Calculated properties

Task: estimate the PBE result for monoclinic Ni<sub>4</sub>GeSi<sub>3</sub> (Pm, #6).
Answer: mean distance from the Ni site to its 10 nearest neighbours 2.519 Å